According to SOGGA, a neutral missing antimony atom in Nb₅Ga₂Sb (I4/mcm, no. 140) (32-atom host supercell, chemical potentials taken from the elemental phases) (remark: doubtful: it includes the strain energy of another functional's geometry) has a defect formation enthalpy ΔHf of 5.63 eV.